crystal  space group  case  method  remark  result
orthorhombic Fr2TlTaO4  Imm2  neutral v(O) (5-fold site), 32-atom cell, from the pure elements  r2SCAN  doubtful: the cell isn't fully relaxed  E_f 5.46 eV
Sr2AuZn4Sn3  P-4m2  neutral Sr vacancy, 30-atom cell  PBEsol  -  mean density of states in a window of roughly ±0.4 eV centred on EF 0.352 states/eV per atom
trigonal Y3NiSn5  P31m  -  LDA  -  mean density of states in a window of roughly ±0.4 eV centred on EF 0.610 states/eV per atom
monoclinic Hf4Zr3C2N5  Cm  S(C) (next to 3 Hf and 3 Zr), 1 in 6  PBEsol  -  mean density of states in a window of roughly ±0.4 eV centred on EF 0.291 states/eV per atom
tetragonal LiAgAlGaS4  I-4  -  r2SCAN  -  c33 74.37 GPa; c44 32.93 GPa; ΔE_mix vs. I-4 LiAgAl2S4 and I-4 LiAgGa2S4 2.413 meV per atom; Poisson's ratio (Voigt–Reuss–Hill average) 0.323; polycrystalline longitudinal sound velocity 5.086 km s⁻¹; transverse wave speed cT in a polycrystalline solid 2.603 km s⁻¹
TiCoSi  P4/nmm  neutral Co-on-Ti antisite, 24-atom cell, from the pure elements  PBEsol  -  E_f 1.89 eV
monoclinic CdSn2O2Br2  C2/m  two-dimensional crystal, 3 layers  PBEsol  -  calculated direct band gap 1.978 eV
tetragonal ZrAg4(110) surface  I4/m  13.9 Å film  r2SCAN  -  nearest-neighbor distance averaged over all atoms 2.890 Å; slab thickness between the outermost nuclei 13.01 Å; shortest nearest-neighbor distance 2.872 Å
WNi2  Immm  (110) surface, 10.6 Å film  WC  doubtful: it includes the strain energy of another functional's geometry  surface formation energy 2.69 J m-2
AgAl7  R-3m  neutral Al vacancy (site 2 of 4), 32-atom cell, Ag-rich  SevenNet-0 (machine-learned potential)  -  E_f 0.57 eV
hexagonal Hf3Ti2Ge3  P63/mcm  neutral Ge(i), 32-atom cell  LAK  -  mean density of states in a window of roughly ±0.4 eV centred on EF 0.476 states/eV per atom
AgGaO2  Pna21  (100) surface, 5.5 Å film  r2SCAN+rVV10  -  ionization potential 5.89 eV